DFT results

Q: What does r2SCAN+rVV10 give for the reaction C4H11O2Si* + H* → C4H10 + H2O2Si* at a full inhibitor layer of butyltrihydroxysilane (bound by Si(nBu)(OH)3 + H* → SiC4H11O2* + H2O; 2.8 per nm²) on OH-terminated amorphous SiO$_{2}$ (4.1 OH nm⁻²) (1.45 nm² cell) (remark: one patch of a glass that a learned potential made; the slab has a lower form)?
A: The H–C separation at the saddle point for the bond that forms is 1.33 Å, the d$_{TS}$(Si–C) of the bond cleaved in the reaction is 2.05 Å, the d$_{TS}$(O–H) of the bond cleaved in the reaction is 1.31 Å and the lower limit on the imaginary-mode wavenumber at the TS is 1047 cm⁻¹.

Task: estimate the HSE06 (relaxed in HSE06) result for interstitial hydrogen in amorphous InGaZnO$_{4}$ quenched at 3 K/ps (168-atom sample no. 7, Fermi level at the conduction band minimum, against ½H2) (remark: a learned potential made the glass; the activation energy is too high, to judge by measurements).
Answer: formation plus migration energy for long-range diffusion, from the lowest-energy site, charge state +1 0.43 eV

Q: What does r2SCAN+rVV10 give for initially clean amorphous HfO$_{2}$ after adsorption of 2.5 HF/nm² (1.20 nm² cell) (remark: a rebuilt layer, which a real surface needn't reach; one patch of a glass that a learned potential made)?
A: The avg. Bader partial charge, added H on 1 O is 0.59 e and the r(H-O), average bond length for added H atoms bonded to 1 O is 0.963 Å.

Task: estimate the harmonic transition-state theory on RPBE//rev-vdW-DF2 result for the reaction Ru(CH3NC(CH3)NCH2)(Me-amd)(CO)2* → Ru(Me-amd)(CO)2* + CH3NC(CH3)NCH2* on Ru(10-15) (Me-amd: N,N'-dimethylacetamidinate) (remark: further bonds break past the saddle).
Answer: log10 of the forward rate constant in s⁻¹ at 200 °C 10.5, log10 of the forward rate constant in s⁻¹ at 300 °C 10.8, log10 of the forward rate constant in s⁻¹ at 400 °C 11.1 and log10 of the reverse rate coefficient in s⁻¹ per surface site at 300 °C, for unit coverages of the reacting species -8.7

Task: estimate the HSE result for La on Hf's site next to interstitial H in HfZrO4 [Pc] (an ordered alloy, in its lowest form at each charge) (remark: not checked against measurements).
Answer: hydrostatic strain-induced shift in formation energy for charge state q = 0 at ΔV/V = -1.5% 309 meV, hydrostatic strain-induced shift in formation energy for charge state q = 0 at ΔV/V = +1.5% -302 meV, formation energy at -2% (001) biaxial strain relative to the unstrained crystal, q = 0 576 meV, formation energy at +2% (001) biaxial strain relative to the unstrained crystal, q = 0 -528 meV, formation energy change ΔE$_{form}$ of the defect in charge state 0 (uniaxial stress ∥ [100], -1% strain) 90 meV and formation energy change ΔE$_{form}$ of the defect in charge state 0 (uniaxial stress ∥ [100], +1% strain) -85 meV

Q: What does harmonic transition-state theory on r2SCAN+rVV10//rev-vdW-DF2 give for the elementary step Mo(C$_{2}$H$_{5}$)F$_{3}$* + * → MoF$_{3}$* + C$_{2}$H$_{5}$* on Mo(110) (remark: the same calculation in rev-vdW-DF2 missed its lab check on barriers)?
A: The log10 of the forward rate constant in s⁻¹ at 200 °C is 7.1, the log10 of the forward rate constant in s⁻¹ at 300 °C is 8.1, the log10 of the forward rate constant in s⁻¹ at 400 °C is 8.9 and the log10 of the reverse rate coefficient in s⁻¹ per surface site at 300 °C, for unit coverages of the reacting species is 5.9.

Task: estimate the transition-state theory on HSE06-D3(BJ)//r2SCAN+rVV10 result for the reaction 2 N (adatoms) → N2(g) (desorption of a group V dimer) at two adatoms in neighbouring hollows (bare N and bare N) on clean GaN(0001) with N adatoms, strained by +3.0% in its plane (not counting the cost of moving one adatom there from the 2×2 pattern, 1.11 nm² cell) (remark: not checked against measurements; a spin crossing wasn't calculated; the surface rearranged as it relaxed).
Answer: log10[k(700 °C)/s⁻¹] -3.0, log10[k(900 °C)/s⁻¹] -0.1 and log10[k(1100 °C)/s⁻¹] 1.9

Task: estimate the r2SCAN on HSE06 geometries result for a Zn substitutional in silicon-I (charge -1, spin 1/2, about Cs symmetry, nucleus: Si with 3 Si at 2.34 to 2.35 Å and 1 Zn at 2.50 Å, with the most spin) (remark: the isotropic part lacks core polarization).
Answer: isotropic ²⁹Si hyperfine parameter A$_{iso}$ -125 MHz and ²⁹Si anisotropic hyperfine parameter b (with A∥ = a + 2b) -34.3 MHz

Task: estimate the rev-vdW-DF2 result for PF3 adsorbed on Mo/N-terminated β-Mo2N(001) (remark: this method missed its lab check on binding energies; some starts fell apart, so it may be short-lived).
Answer: Gibbs free energy change on adsorption (harmonic) at 200 °C and 10 Pa -0.24 eV, Gibbs free energy change on adsorption (harmonic) at 300 °C and 10 Pa 0.01 eV and Gibbs free energy change on adsorption (harmonic) at 400 °C and 10 Pa 0.26 eV

Q: What does RPBE//rev-vdW-DF2 give for the reaction Ti(N(CH3)2)2(NH2)(Cp)* → Ti(N(CH3)2)2Cp(NH)* + H* on N/Ti-terminated TiN(100) (remark: this method puts whole depositions too far uphill)?
A: The energy change of the surface reaction, each species adsorbed on its own is 0.38 eV.